{"formula": "tetragonal Ru₂Al₃", "sg": "I4/mmm", "case": "interstitial argon (Arᵢ) diffusion, highest-D direction, (001) in-plane", "xc": "r2SCAN + harmonic transition-state theory", "remark": "not checked against measurements; the small cell strains the interstitial, raising its energy; the small cell strains the saddle, raising its energy; a lower path may have been missed; most of the impurity would be trapped at vacancies, so a measured diffusivity would be lower", "log10 of the diffusion coefficient in m²/s at 100 °C": -16.6, "log10 of the diffusion coefficient in m²/s at 400 °C": -12.2, "log10 of the diffusion coefficient in m²/s at 800 °C": -10.1, "effective activation energy of diffusivity, −k_B d(ln D)/d(1/T), at 400 °C [eV]": 0.73, "log10 D_0 (D_0 in m²/s, T = 400 °C)": -6.7}